The reaction Ga* + 3 F* + 3 H2O(g) → Ga vacancy + Ga(OH)3(g) + 3 HF(g) at a top Ga atom (originally bonded to 3 F and 2 O) on fluorinated β-Ga$_{2}$O$_{3}$(010) with 11.6 F/nm² (in-plane supercell area: 1.37 nm2) was studied in RPBE//r2SCAN+rVV10 (remark: r2SCAN+rVV10 missed its lab check on which materials etch; the surface is metastable, as it has a lower form), where its overall reaction energy per atom removed equals 2.93 eV.